formula & system & method & remark & Bader charge on Al [e] & total Bader charge on the ligands [e] & outward shift of the Al atom [angstrom] & minimum Al-surface bond length [angstrom] & number of surface bonds retained by the Al atom \\
\hline
fluorinated α-Al2O3(0001), θ(F) = 10.2 nm⁻² & top Al atom (originally bonded to 3 F and 3 O) carrying 1 HCOO (the surface has 1 F fewer), for a reconstructed variant of the surface, lateral cell area 1.37 nm² & r2SCAN+rVV10 & the starting site has a lower form; the surface has many rebuilt forms, and lower ones may exist & 2.62 & -0.84 & -0.06 & 1.82 & 5 \\
glassy AlOF & top Al atom (originally bonded to 4 F and 2 O) carrying 1 NMe2 (the surface has 1 F fewer), for a reconstructed variant of the surface, lateral cell area 1.39 nm² & r2SCAN+rVV10 & one site of one small amorphous model & 2.61 & -0.79 & 0.06 & 1.86 & 4 \\
α-AlF3(01-12) at its fivefold site & top Al atom (originally bonded to 5 F) carrying 2 H (the surface has 2 F fewer), 1.92 nm² cell & r2SCAN+rVV10 & - & 2.56 & -1.55 & -0.15 & 1.77 & 3 \\